formula  symmetry  case  experiment  theory  remark  result
PbPt2GaAl3O11  P63mc  (10-10) surface  -  DFT-r2SCAN  -  ionization potential 6.7 eV
Ga2OF4  Cc  temperature: 300  -  Boltzmann equation in PET-MAD, on a structure that the potential relaxed and DFT didn't  -  share of the lattice thermal conductivity that is tunnelling between modes at 300 K by the Boltzmann equation in a learned potential 7.00 %; share of the heat-carrying phonons' scattering that is by four-phonon collisions at 300 K by the Boltzmann equation in a learned potential 6.0 %; free path beyond which half of the heat is carried at 300 K by the Boltzmann equation in a learned potential 27.7 nm; lattice thermal conductivity along a at 300 K by the Boltzmann equation in a learned potential 5.03 W/(m K); lattice thermal conductivity along b at 300 K by the Boltzmann equation in a learned potential 5.51 W/(m K); lattice thermal conductivity along c at 300 K by the Boltzmann equation in a learned potential 6.75 W/(m K)
MgInAl2As3Se  Pmm2  -  -  DFT-HSE06  -  formation energy -0.7 eV per atom
InSb3S6  P21/m  -  -  r2SCAN+rVV10  -  density 4.48 g/cm³; energy above competing phases 38 meV/atom; cohesive energy 3.35 eV/atom
CdZn2WN4  Pmn2_1  -  -  DFT-r2SCAN  -  shear modulus 57 GPa; Young's modulus 152 GPa
Re2C  R3m  -  -  Meep, on r2SCAN  -  wire-grid extinction ratio at 365 nm 38.9 dB; wire-grid transmittance at 365 nm 63 %
(110) AlCl3 surface  I4_132  -  -  DFT-r2SCAN  -  surface energy 0.1 J/m²
BaTb2PdO5  Pnma  -  -  DFT-r2SCAN  4f levels left out  computed band gap 2.1 eV
HfSe3  P21/m  temperature: 300  -  Boltzmann equation in PET-MAD, on a structure that the potential relaxed and DFT didn't  -  mean lattice thermal conductivity at 300 K by the Boltzmann equation in a learned potential 3.61 W/(m K); lattice thermal conductivity in its best direction at 300 K by the Boltzmann equation in a learned potential 7.06 W/(m K); lattice thermal conductivity in its worst direction at 300 K by the Boltzmann equation in a learned potential 0.36 W/(m K); ratio of the best direction's lattice thermal conductivity to the worst's at 300 K by the Boltzmann equation in a learned potential 19.59; mean lattice thermal conductivity with one isotope of each element at 300 K by the Boltzmann equation in a learned potential 3.64 W/(m K); mean width of the phonons, as a share of their frequency, at 300 K by the Boltzmann equation in a learned potential 2.99 %
Fe3CoAs4  Pm  -  -  DFT-r2SCAN  -  density 7.87 g/cm³; energy above competing phases 61 meV/atom; cohesive energy 3.89 eV/atom; states at Fermi level 0.34 per eV per atom
Zn2SiO4  I-42d  -  Zn2SiO4 (willemite, R-3): band gap 5.4 eV  TASK  -  computed band gap 4.6 eV
Mg2Au  P6222  -  -  DFT-r2SCAN  -  formation energy -0.4 eV per atom
MgNb2O4  Pnnm  -  -  r2SCAN+rVV10  -  shear modulus 127 GPa; Young's modulus 309 GPa
BaV2O6  Ccce  -  -  r2SCAN+rVV10  -  volume 15 Å³ per atom
Sc3Ga4O10  R-3m  -  -  a learned potential, harmonic, on a structure that the potential relaxed and DFT didn't  -  lowest optical phonon at Γ (negative if imaginary) by a learned potential 50 cm⁻¹; highest phonon at Γ without the LO shift by a learned potential 681 cm⁻¹; lowest phonon among the waves that double the cell (negative if imaginary) by a learned potential 22 cm⁻¹; most imaginary phonon (negative, or 0 if there is none) by a learned potential 0 cm⁻¹; top of the phonon spectrum by a learned potential 684 cm⁻¹; mean phonon frequency by a learned potential 357 cm⁻¹
Mg2Ni4SnSb  P4/mmm  -  -  DFT-r2SCAN  -  volume 14 Å³ per atom